DFT results

[HSE06] ordered PbZr₀.₅Ti₀.₅O₃ (space group R3m), gadolinium-on-lead substitution, substitutional site 3a, coordination number 9 with O ligands, mean bond length at the site 2.77 Å (remark: this charge state isn't settled): closest gadolinium–oxygen distance, charge state +1 = 2.38 Å, displacement of Gd from the lattice site in charge state +1 = 0.03 Å, closest gadolinium–oxygen distance, charge state 0 = 2.33 Å, displacement of Gd from the lattice site in charge state 0 = 0.04 Å
[r²SCAN] 3C-SiC, native silicon interstitial, 3C polytype, charge +2, Td symmetry, atom: the defect's Si, with 4 C and 6 Si as neighbours (remark: the ground state's spin is unsure; another spin is lower in r2SCAN): Einstein wavenumber ν̃_E in the stiffest direction with the remaining atoms held fixed = 524 1/cm, Einstein-oscillator wavenumber ν̃_E for one atom vibrating along its second-stiffest axis in an otherwise rigid lattice = 515 1/cm, lowest principal Einstein frequency of the atom with the rest of the lattice held fixed = 505 1/cm
[r²SCAN + one-dimensional multiphonon theory with HSE06 coupling] monoclinic ZrO₂, interstitial carbon, M_tot = 1 μ_B at q = -1, M_tot = 0 μ_B at q = -2, metastable state at q = -1 (remark: one charge is never the lowest (negative U); depends on where the coupling is taken; such values missed their lab check badly, and real capture can be far faster): σn (direct multiphonon, 300 K, q = -1) = 1.6e-17 cm²
[r²SCAN+rVV10] (101) surface of α-cristobalite SiO₂ with 4.9 Q³ silanols per nm², reaction Ge-O-H* + SiH(NMe2)3 → Ge-O-SiH(NMe2)2* + HNMe2 (next cycle's ligand exchange; following O-H* + GeCl4 → O-GeCl3* + HCl and then O-GeCl3* + H2O → O-GeCl2(OH)* + HCl and then O-GeCl2(OH)* + H2O → O-GeCl(OH)2* + HCl and then O-GeCl(OH)2* + H2O → O-Ge(OH)3* + HCl; the grafted Ge is bonded to one O of the surface), calculated in a cell of 1.63 square nanometers (remark: this method missed its lab check on barriers; a higher saddle may lie on the way; a lower path may exist): energy barrier relative to the adsorbed reactants = 0.66 eV, ETS relative to the separated reactants = -0.57 eV, reverse barrier height measured from the adsorbed product state = 1.04 eV, maximum rise in energy from any state to a later one on the full reaction and desorption profile = 0.66 eV